IrS$_{4}$ (space group C2/m, monoclinic), neutral missing Ir atom, Ir-rich chemical potentials | DFT-r2SCAN | E$_{f}$ 3.0 eV